Computed values

Q: What does DFT-HSE06 give for a neutral vanadium-on-palladium antisite defect in V$_2$Pd [Fd$\bar{3}$m] (24-atom supercell, V-rich conditions) (remark: doubtful: it includes the strain energy of another functional's geometry)?
A: The formation enthalpy is 0.51 eV.

Task: estimate the SevenNet-l3i5 (machine-learned potential) result for the (010) face of Zr$_2$CoSi [Pmc2$_1$] (5.3 Å thick film).
Answer: E$_{surf}$ 1.90 J m⁻²

Q: What does r2SCAN+rVV10+SOC give for a Cu$_\text{Nb}$ center in A15 Nb$_3$Si [Pm$\bar{3}$n] (1/24 substitution)?
A: The D(E) averaged from about 0.4 eV below to about 0.4 eV above E$_F$ is 0.823 states/eV per atom.

Q: What does DFT (LDA) give for a two-dimensional crystal of ordered GaTe$_{0.5}$S$_{0.5}$ [P6$_3$mc] (4-layer) (remark: doubtful)?
A: The IP is 4.14 eV.

Q: What does DFT-r2SCAN give for Ta$_6$SnAu [Pm$\bar{3}$]?
A: The volume is 18.1 Å3/atom.

Q: What does DFT-PBEsol give for In substituting for Mn in a sheet of HMnCl3 (1 in 6) (remark: not the ground state)?
A: The IP is 5.27 eV.

Task: estimate the GAM result for Ti$_3$In$_2$Se$_6$ [C2/m].
Answer: computed energy band gap 0.00 eV

Task: estimate the DFT-HSE06 result for N substituting for O (2-fold site) in NaBiHf2O6 [R3] (1 in 18).
Answer: unit cell dimension a 5.688 Å, unit cell dimension c 14.40 Å, average nearest-neighbor distance at the 2-coordinate dopant site 2.145 Å and volume change per atom 0.028 %

Task: estimate the DFT-HSE06 result for a (10$\bar{1}$0) surface slab of YRhZn (thickness: approx. 12 Å, indexing: ordered cell).
Answer: work function Φ 3.04 eV

Task: estimate the DFT-r2SCAN result for a Hg$_\text{Zn}$ center in wurtzite-kesterite Ag$_2$ZnSiS$_4$ (1/4 substitution).
Answer: unit cell dimension a 6.477 Å, lattice constant b 6.617 Å, unit cell dimension c 10.20 Å, average nearest-neighbor distance at the 4-coordinate dopant site 2.543 Å and volume change per atom 1.815 %

Task: estimate the PET-OMat-S (machine-learned potential) result for SnGe3S6SeTe [R3m].
Answer: Voigt–Reuss–Hill shear modulus 26.35 GPa, Young's modulus E in the Hill approximation 66.09 GPa, c$_{11}$ 82.35 GPa, c$_{12}$ 26.59 GPa, c$_{13}$ 22.24 GPa and c$_{33}$ 96.85 GPa

Q: What does DFT-HSE06 give for a Cl$_\text{S}$ center (site 2 of 2) in Y$_8$C$_3$NS$_4$ [R$\bar{3}$m] (1/8 substitution) (remark: doubtful)?
A: The energy of substitution is 0.86 eV.

Task: estimate the DFT (LDA) result for a Pd$_\text{Pt}$ center (10-fold site) in MoPt$_2$Si$_3$ [Pmc2$_1$] (1/8 substitution).
Answer: D(E) averaged from about 0.4 eV below to about 0.4 eV above E$_F$ 0.228 states/eV per atom

Q: What does DFT-r2SCAN give for the (100) face of EuPdGe$_3$ [I4mm] (6.6 Å thick film)?
A: The work function Φ is 4.01 eV.

Q: What does DFT-HSE06 give for a neutral Pt antisite on the Sc site in ScRhPt₂ [P4/mmm] (32-atom supercell, referenced to the pure elements) (remark: doubtful: it includes the strain energy of another functional's geometry)?
A: The formation enthalpy is 4.45 eV.

Task: estimate the DFT-r2SCAN result for the (110) surface of ZrCoNiZn [F-43m] (4.2 Å film) (remark: doubtful).
Answer: D(E) averaged from about 0.2 eV below to about 0.2 eV above E$_F$ 0.630 states/eV per atom

Task: estimate the DFT-PBEsol result for LiWF6 [Fm-3m].
Answer: D(E) averaged from about 0.4 eV below to about 0.4 eV above E$_F$ 0.978 states/eV per atom

Task: estimate the DFT-HSE06 result for the (10$\bar{1}$0) face of Zr$_3$Pt$_2$PdZn$_3$ [P$\bar{6}$2m] (18.6 Å thick film).
Answer: work function Φ 4.03 eV

Task: estimate the DFT-HSE06 result for MnReAu$_2$Ga$_4$ [C2/m].
Answer: computed energy band gap 0.00 eV

Q: What does DFT-HSE06 give for Nb$_{14}$MoRh [P4/mmm]?
A: The D(E) averaged from about 0.4 eV below to about 0.4 eV above E$_F$ is 0.883 states/eV per atom.

Q: What does evGW0@r2SCAN give for a P$_\text{S}$ center (5-fold site) in CsLiMgS$_2$ [C2/m] (1/12 substitution) (remark: doubtful)?
A: The computed largest spacing between adjacent energy levels near the Fermi level is 2.486 eV.

Task: estimate the DFT-r2SCAN result for the (010) surface of CuIn2Se3Cl [Cm] (8.2 Å film).
Answer: E$_{surf}$ 0.46 J m⁻²

Task: estimate the DFT-HSE06 result for the (110) face of Rh$_3$PtAl$_4$ [P4/mmm] (10.4 Å thick film).
Answer: computed energy band gap 0.00 eV

Task: estimate the PET-MAD-S 1.6 (machine-learned potential) result for KHBr$_2$ [I4/mcm].
Answer: K$_0$ 14 GPa

Task: estimate the DFT-r2SCAN result for an In$_\text{Ba}$ (q = 0) center (site 2 of 2) in Ba$_3$In$_2$WO$_9$ [P$\bar{3}$m1] (45-site supercell).
Answer: average outward breathing displacement of the defect's nearest neighbours 0.005 Å and displacement d$_{max}$ of the most displaced host atom 0.161 Å

Task: estimate the DFT-r2SCAN result for a Zr$_\text{Nb}$ center in beta-W-type Nb$_3$In (1/24 substitution).
Answer: energy of substitution -0.23 eV

Task: estimate the DFT-HSE06 result for a Co$_\text{Ru}$ center in ScHfRuNi [F$\bar{4}$3m] (1/8 substitution).
Answer: energy of substitution 1.62 eV

Task: estimate the MVS result for the (11$\bar{2}$0) face of ScInSe$_2$ [R3m] (9.6 Å thick film).
Answer: electron affinity (EA) 3.87 eV

Task: estimate the LDA+SOC result for the (110) face of B$_2$PAs [I$\bar{4}$2d] (11.5 Å thick film).
Answer: IP 5.52 eV

Task: estimate the DFT (LDA) result for the (100) face of Cu$_8$Se [I4/mmm] (7.8 Å thick film) (remark: doubtful: the cells may differ in a second way, such as a distortion that only some of them made, so their differences needn't come from the stated change).
Answer: work function Φ 5.00 eV

Task: estimate the DFT (LDA) result for a Se$_\text{S}$ center (2-fold site) in SbAsS$_3$ [Pnma] (1/24 substitution) (remark: doubtful: it includes the strain energy of another functional's geometry).
Answer: energy of substitution 0.45 eV

Q: What does PET-OMat-S (machine-learned potential) give for the (110) surface of ZrAuZn2 [F-43m] (11.4 Å film)?
A: The E$_{surf}$ is 1.14 J m⁻².